Computed values

trigonal S2Se2TaW in P3m1, As on the S site (next to 3 W), 1 of 8 replaced | PBE+D3(BJ) | density of states within about 0.4 eV of the Fermi energy 0.463 states/eV per atom
cubic elemental tantalum (Ta) in Im-3m, neutral monovacancy, 32 atoms/cell | r2SCAN | density of states within about 0.4 eV of the Fermi energy 1.166 states/eV per atom
rhombohedral CGe3Si4 in R3m, Co on the Si site (next to 1 C), 1 of 16 replaced | r2SCAN | density of states within about 0.4 eV of the Fermi energy 0.147 states/eV per atom
tetragonal Ru2Si2Y in I4/mmm | r2SCAN | density of states within about 0.4 eV of the Fermi energy 0.440 states/eV per atom
trigonal HfSe6TiZr in P3m1 | PBE+D3(BJ) (remark: doubtful) | density of states within about 0.4 eV of the Fermi energy 0.216 states/eV per atom
TiNbCN in P4/mmm, W substituting for Nb, 1 in 8 | PBE | density of states within about 0.4 eV of the Fermi energy 0.388 states/eV per atom
cubic perovskite BaNbO3 in Pm-3m | r2SCAN | density of states within about 0.4 eV of the Fermi energy 0.253 states/eV per atom | arithmetic mean of the Voigt and Reuss shear moduli 96.95 GPa | E_Hill 247.6 GPa | elastic stiffness c11 340.5 GPa | elastic stiffness c12 107.5 GPa | elastic stiffness c44 85.74 GPa
rhombohedral AlAs3Ga5Sb3 in R3, Pb on the Ga site (site 3 of 3), 1 of 10 replaced | PBE (remark: doubtful) | density of states within about 0.4 eV of the Fermi energy 0.152 states/eV per atom
hexagonal S4TaW in P-6m2 | PBEsol | density of states within about 0.4 eV of the Fermi energy 0.328 states/eV per atom
FeB-type HfSi in Pnma | PBEsol | density of states within about 0.4 eV of the Fermi energy 0.274 states/eV per atom
ZrTiAs2 in P-6m2 | RPBE | density of states within about 0.4 eV of the Fermi energy 0.426 states/eV per atom
Hf3TiTe8 in P2/m | PBE+D3(BJ) (remark: doubtful: the average over energy may be far from the value at the Fermi level itself, and can even change the other way) | density of states within about 0.4 eV of the Fermi energy 0.334 states/eV per atom